{"formula": "tungsten triselenide", "sg": "P-42_1m, #113", "xc": "r²SCAN", "remark": "doubtful: it includes the strain energy of another functional's geometry", "ΔHf [eV per atom]": -0.07}
{"formula": "HfZrSe2Te2", "sg": "Pm, #6", "xc": "r2SCAN+rVV10", "remark": "doubtful: it includes the strain energy of another functional's geometry", "ΔHf [eV per atom]": -1.27}
{"formula": "L12 VPd3", "xc": "LDA", "remark": "doubtful: it includes the strain energy of another functional's geometry", "ΔHf [eV per atom]": -0.25}
{"formula": "Hf3SiO4", "sg": "Imm2, #44", "xc": "PBEsol", "ΔHf [eV per atom]": -2.19}